Calculated properties

Q: What does PBEsol ΔSCF on r²SCAN+rVV10 geometries give for a C atom (bonded to 2 H and 2 C; one of 2 alike) of intact adsorbed BuNH2 on amorphous Al2O3 surface at a coverage of 7.2 OH per nm² (at a coverage of 0.90/nm²) (remark: not checked against measurements; one small patch, and a learned potential made the glass; the surface is metastable, as it has a lower form)?
A: The core-level C 1s binding-energy shift (relative to C bonded to 2 H and 2 C in gaseous BuNH2, 1.52 and 1.52 Å from its heavy neighbours) is -0.29 eV.

Q: What does r²SCAN ΔSCF on HSE06 geometries give for a C atom (bonded to 4 Si at 1.83 to 1.91 Å; 1.9 Å from the defect's centre; 2.3 Å into the 4H-SiC from the interface) at a Si dangling bond (backed by three C) (charge -1; 0.6 Å into the 4H-SiC from the interface) in a stack of SiO2-covered 4H-SiC(11-20) (remark: atoms' shifts narrowly missed their lab check; one small model of the interface)?
A: The C 1s core-level shift relative to the same atom in the defect-free structure is -1.00 eV.

Task: estimate the RPBE ΔSCF on r²SCAN+rVV10 geometries result for a C atom (bonded to 3 H, and to Ni of the surface) of intact adsorbed InMe3 on bare NiSi (010) substrate (Pnma axes, b < a, c) (at a coverage of 0.89/nm²) (remark: not checked against measurements; the thin slab distorts; the surface is metastable, as it has a lower form; partly dissociated, with a bond stretched by over 18%; at best metastable, as a reacted form is lower).
Answer: ΔBE(C 1s) vs. C bonded to 3 H and In in InMe3(g) (adsorbate-free surface work function added) -1.66 eV

Task: estimate the r²SCAN ΔSCF on r²SCAN+rVV10 geometries result for a C atom (in a molecule with no bond to the surface; bonded to 2 H, C and S) of intact adsorbed BuSH on OH-terminated α-cristobalite SiO2(101) bearing 4.9 single Si–OH groups per square nanometer (at a coverage of 0.61/nm²) (remark: not checked against measurements).
Answer: core-level C 1s binding-energy shift (relative to C bonded to 2 H, C and S in gaseous BuSH) -0.29 eV, initial-state part of the C 1s shift (relative to C bonded to 2 H, C and S in gaseous BuSH) 0.45 eV and final-state (screening) part of the C 1s shift (relative to C bonded to 2 H, C and S in gaseous BuSH) -0.74 eV

Q: What does RPBE ΔSCF on r²SCAN+rVV10 geometries give for a C atom (in C3H7Cl2Si; bonded to 2 H and 2 C) of reacted Si(nPr)Cl3 (split into C3H7Cl2Si (on O) and Cl (on Mo)) on Mo(110)-(2×1) with 0.5 ML of O in threefold hollow sites (at a coverage of 0.89/nm²) (remark: not checked against measurements; other products may be lower)?
A: The core-level C 1s binding-energy shift (relative to C bonded to 2 H and 2 C in gaseous Si(nPr)Cl3, after adding the adsorbate-free surface's work function) is -1.36 eV.

Q: What does PBEsol ΔSCF on r²SCAN+rVV10 geometries give for a C atom (bonded to 3 H and C; C-C 1.53 Å) of intact adsorbed SiMe3(NEt2) on Ru(0001)-(2×2) with 0.25 ML of O in hcp sites (at a coverage of 0.99/nm²) (remark: not checked against measurements)?
A: The core-level C 1s binding-energy shift (relative to C bonded to 3 H and C in gaseous SiMe3(NEt2), after adding the adsorbate-free surface's work function) is -0.77 eV.

Q: What does PBEsol ΔSCF on r²SCAN+rVV10 geometries give for a C atom (in CO; bonded to O, and to 3 W of the surface) of reacted tricarbonyl(2,3-dimethylbutadiene)ruthenium (split into C8H10O2Ru (on W) and CO (on W)) on clean (110) surface of tungsten (at a coverage of 0.88/nm²) (remark: not checked against measurements; other products may be lower)?
A: The C 1s core-level shift (CLS), vacuum-referenced by adding the adsorbate-free surface's work function, from the C with bonded neighbors O and Ru in gaseous Ru(dmbd)(CO)3 is -2.72 eV.

Q: What does HSE06 ΔSCF on r²SCAN+rVV10 geometries give for a C atom (in C9H24HfN3; bonded to 2 H, N and C; one of 3 alike) of the adsorbed product of the step O-H* + Hf(NEtMe)4 → O-Hf(NEtMe)3* + HNEtMe on hydroxylated monoclinic HfO2(-111), with 2.3 terminal OH and 2.3 bridging OH per nm² (coverage 0.76 per nm²) (remark: not checked against measurements; the product may have lower forms)?
A: The carbon 1s core-electron binding energy shift (ΔCEBE) from C bonded to 2 H, N and C in gaseous tetrakis(ethylmethylamino)hafnium is -0.44 eV.

Q: What does RPBE ΔSCF on r²SCAN+rVV10 geometries give for a C atom (in C2H6N; bonded to 3 H and N; one of 2 alike) of reacted Sn(NMe2)4 (split into C6H18N3Sn (on Ir) and C2H6N (on Ir)) on clean (111) surface of iridium (at a coverage of 0.98/nm²) (remark: not checked against measurements; other products may be lower)?
A: The Fermi-referenced carbon 1s binding energy plus the adsorbate-free surface's work function, minus the 1s binding energy of carbon bonded to 3 H and N in gaseous Sn(NMe2)4 is -0.54 eV.

Q: What does r²SCAN ΔSCF give for a complex of C on a lattice site and Sn on a lattice site in diamond cubic silicon (Fd-3m) (charge 0, atom: C with 3 Si at 1.98 Å and 1 Sn at 2.28 Å, part of the defect) (remark: such values missed their lab check; one k-point can split like atoms by about 0.3 eV)?
A: The C 1s binding energy minus that of carbon substituting for silicon in charge state 0 is -0.29 eV, the initial-state component of the C 1s XPS chemical shift, referenced to carbon substituting for silicon in the 0 charge state is -0.21 eV and the final-state screening term in ΔE_B(C 1s) relative to C_Si(q = 0) is -0.08 eV.

Task: estimate the PBEsol ΔSCF on r²SCAN+rVV10 geometries result for a C atom (in CH3Zn; bonded to 3 H and Zn) of reacted ZnMe2 (split into CH3Zn (on O) and CH3 (on In)) on bare a-InGaZnO4 (at a coverage of 0.86/nm²) (remark: not checked against measurements; one small patch, and a learned potential made the glass; other products may be lower).
Answer: core-level C 1s binding-energy shift (relative to C bonded to 3 H and Zn in gaseous ZnMe2) -0.80 eV

Task: estimate the r²SCAN ΔSCF on r²SCAN+rVV10 geometries result for a C atom (bonded to H, O and C, and to Ti of the surface) of intact adsorbed butanal on clean (100) surface of TiN (at a coverage of 0.86/nm²) (remark: not checked against measurements).
Answer: core-level C 1s binding-energy shift (relative to C bonded to H, O and C in gaseous butanal, after adding the adsorbate-free surface's work function) -6.42 eV, initial-state part of the C 1s shift (relative to C bonded to H, O and C in gaseous butanal, after adding the adsorbate-free surface's work function) -2.81 eV and final-state (screening) part of the C 1s shift (relative to C bonded to H, O and C in gaseous butanal, after adding the adsorbate-free surface's work function) -3.61 eV

Task: estimate the r²SCAN ΔSCF on r²SCAN+rVV10 geometries result for a C atom (in C14H17Ru; bonded to H, 2 C and Ru; one of 4 alike) of reacted Ru(EtCp)2 (split into C14H17Ru (on Al and Ru) and H (on Ru)) on clean (110) surface of RuAl (at a coverage of 1.00/nm²) (remark: not checked against measurements; other products may be lower).
Answer: E_B(C 1s) + Φ(adsorbate-free surface) − E_B(C 1s of C bonded to H, 2 C and Ru in gaseous Ru(EtCp)2, heavy neighbors at 1.43, 1.43 and 2.18 Å) -0.96 eV, initial-state part of the C 1s shift (relative to C bonded to H, 2 C and Ru in gaseous Ru(EtCp)2, 1.43, 1.43 and 2.18 Å from its heavy neighbours, after adding the adsorbate-free surface's work function) 1.37 eV and final-state (screening) part of the C 1s shift (relative to C bonded to H, 2 C and Ru in gaseous Ru(EtCp)2, 1.43, 1.43 and 2.18 Å from its heavy neighbours, after adding the adsorbate-free surface's work function) -2.33 eV

Task: estimate the PBEsol ΔSCF on r²SCAN geometries result for a C-on-N substitution in beta-silicon nitride (P63/m) (charge +1, on the N site with 3 Si at 1.73 Å, atom: C with 1 N at 1.73 Å and 3 Si at 1.90 Å, part of the defect) (remark: such values missed their lab check).
Answer: C 1s binding energy minus that of carbon substituting for silicon in charge state 0 -4.25 eV

Task: estimate the RPBE ΔSCF on r²SCAN+rVV10 geometries result for a C atom (bonded to 3 H and C; C-C 1.48 Å) of intact adsorbed acetylacetone (enol) on bare CoSi2(111), ending in a Si-Co-Si trilayer (coverage 0.91 per nm²) (remark: not checked against measurements).
Answer: core-level C 1s binding-energy shift (relative to C bonded to 3 H and C in gaseous Hacac, 1.49 Å from its heavy neighbour, after adding the adsorbate-free surface's work function) -0.90 eV

Q: What does r²SCAN ΔSCF on r²SCAN+rVV10 geometries give for a C atom (in C8H10O2Ru; bonded to O and Ru, and to Rh of the surface; one of 2 alike) of the adsorbed product of the step Ru(dmbd)(CO)3 → Ru(dmbd)(CO)2* + CO* (dmbd = 2,3-dimethylbutadiene) on clean (111) surface of rhodium (at a coverage of 1.01/nm²) (remark: not checked against measurements; the product may have lower forms)?
A: The C 1s core-level shift (CLS), vacuum-referenced by adding the adsorbate-free surface's work function, from the C with bonded neighbors O and Ru in gaseous Ru(dmbd)(CO)3 is -2.34 eV, the initial-state part of the C 1s shift (relative to C bonded to O and Ru in gaseous Ru(dmbd)(CO)3, after adding the adsorbate-free surface's work function) is 0.31 eV and the final-state (screening) part of the C 1s shift (relative to C bonded to O and Ru in gaseous Ru(dmbd)(CO)3, after adding the adsorbate-free surface's work function) is -2.65 eV.

Q: What does PBEsol ΔSCF on r²SCAN+rVV10 geometries give for a C atom (in C4FeO4; bonded to O and Fe, and to Cu of the surface; one of 2 alike) of reacted Fe(CO)5 (split into C4FeO4 (on Cu) and CO (on Cu)) on clean (111) surface of copper (at a coverage of 1.14/nm²) (remark: not checked against measurements; other products may be lower)?
A: The core-level C 1s binding-energy shift (relative to C bonded to O and Fe in gaseous Fe(CO)5, the mean over its unlike such atoms, after adding the adsorbate-free surface's work function) is -3.13 eV.

Q: What does HSE06 ΔSCF on r²SCAN+rVV10 geometries give for a C atom (in C9H17N2O3Zr; bonded to H, O and 2 C; one of 2 alike) of the adsorbed product of the step O-Zr(C5H5)(NMe2)2* + O3 → O-Zr(NMe2)2(C5H5O3)* (earlier: ZrCp(NMe2)3 binds at O-H and loses NMe2 as HNMe2) on hydroxylated (-111) face of monoclinic-phase ZrO2 bearing 4.5 bridging OH groups per square nanometer (at a coverage of 0.75/nm²) (remark: not checked against measurements; the product may have lower forms)?
A: The core-level C 1s binding-energy shift (relative to C bonded to H, 2 C and Zr in gaseous ZrCp(NMe2)3) is 1.25 eV.

Task: estimate the HSE06 ΔSCF on r²SCAN+rVV10 geometries result for a C atom (bonded to 3 H and Si; C-Si 1.85 Å) of intact adsorbed SiMe2(NMe2)2 on clean (10-10) surface of AlN (at a coverage of 1.08/nm²) (remark: not checked against measurements; at best metastable, as a reacted form is lower).
Answer: C 1s XPS chemical shift vs. C bonded to 3 H and one Si in gas-phase BDMADMS 0.40 eV